DFT results

Si: silicon with 1 C, 1 F and 1 H added, and 3 Si removed, in charge state −1, structure b9e848
functional: PBEsol
energy relative to the initial configuration: 0.51 eV